Computed values

F on O's site next to Mg on Al's site in rhombohedral LaAlO3 (space group R-3c) (charge 0, atom: Mg with 5 O at 1.95 to 1.99 Å and 1 F at 2.02 Å, part of the defect) was studied in r²SCAN, where its ground-state Bader charge of Mg equals 1.66 e.
A Mg substitutional on B adjacent to a N vacancy defect in cubic BN (charge -2, atom: Mg with 3 N at 1.90 Å and 3 B at 2.03 to 2.32 Å, part of the defect) was studied in r²SCAN (remark: the ground state's spin is unsure), where its ground-state Bader charge of Mg equals 1.57 e.
Mg in an interstitial position in TaN (space group P-62m) was studied in r²SCAN, where its Bader charge on Mg equals 1.58 e, its local magnetic moment on Mg equals 0 μB, its relaxation volume equals 12.0 Å^3, its closest Mg-N contact equals 2.05 Å and its closest Mg-Ta contact equals 2.29 Å.
A Mg atom (bonded to 5 C, and to 2 Ni and Si of the surface) of adsorbed MgCp2 (with a ligand detached from its metal) on clean NiSi(010) surface (indexed in Pnma with b as the shortest axis) (coverage 0.89 per nm²) was studied in r2SCAN on r2SCAN+rVV10 geometries (remark: the thin slab distorts; the surface is metastable, as it has a lower form; partly dissociated, with a bond stretched by over 18%; at best metastable, as a reacted form is lower), where its ground-state Bader charge of Mg equals 1.59 e, its net Bader charge of the core-ionized magnesium atom, core-hole charge included equals 1.36 e and its gain in QTAIM electron population of the adsorbate due to the core hole (exaggerates the charge transfer) equals 1.11.
Within r²SCAN, an added Mg atom in a-Y2O3 (charge +2, mean over cells) (remark: a learned potential made the glass) is found to have a Q_Bader(Mg) at the saddle point of the migration path of 1.73 e, a N↑ − N↓ at the saddle point of migration of 0.0 μB, a distance from Mg to its nearest atom at the transition state of migration of 1.95 Å and a strain energy of the glass at the transition state of migration of 5.63 eV.
Mg on In's site next to W on In's site in bixbyite In2O3 (space group Ia-3) (charge +2, on the In site with 6 O at 2.18 Å and the In site with 6 O at 2.13 to 2.23 Å, atom: Mg with 6 O at 2.04 to 2.51 Å, part of the defect) was studied in r²SCAN, where its ground-state Bader charge of Mg equals 1.70 e.
Within r²SCAN, Mg_{i} diffusion in TiAlN2 (space group I41/amd) (an ordered alloy) is found to have a Bader charge on Mg in the most stable configuration of 1.72 e, a magnetic moment of Mg in the lowest-energy state of 0 μB, a relaxation volume in the lowest-energy state of 22.9 Å^3 and a shortest Mg-N distance in the lowest-energy state of 2.08 Å.